First-principles data

ωB97M-V//ωB97X-D3(BJ) run on gaseous MoH3Cl2 finished: ground-state spin multiplicity = 2
ωB97M-V//ωB97X-D3(BJ) run on gaseous Ir(OH)3F3 finished: ground-state spin multiplicity = 4
ωB97M-V//ωB97X-D3(BJ) run on gaseous Ir(SiHCl2)Cl2 finished: ground-state spin multiplicity = 3
ωB97M-V//ωB97X-D3(BJ) run on gaseous Mo(OOH)I3 finished: ground-state spin multiplicity = 3
ωB97M-V//ωB97X-D3(BJ) run on gaseous Ni(OH)(hfac), name: (hexafluoroacetylacetonato)(hydroxo)nickel finished: ground-state spin multiplicity = 3
ωB97M-V//ωB97X-D3(BJ) run on gaseous Mo(CO)5(py)⁺, cation of: pentacarbonyl(pyridine)molybdenum finished: ground-state spin multiplicity = 2
ωB97M-V//ωB97X-D3(BJ) run on gaseous Ru(CH3)2F3 finished: ground-state spin multiplicity = 4
ωB97M-V//ωB97X-D3(BJ) run on gaseous Ru(CO)2(tBu-dad), name: dicarbonyl(1,4-di-tert-butyl-1,4-diazabutadiene)ruthenium (remark: a ground state's spin is unsure) finished: ground-state spin multiplicity = 3